{"compound": "TiSn2S2SeTe3", "space_group": "P1", "method": "MS-B86bl", "remark": "doubtful: it includes the strain energy of another functional's geometry", "alloy formation enthalpy from the R3 parent compounds Ti3S2SeTe3 and Sn3S2SeTe3 [meV per atom]": 7.501}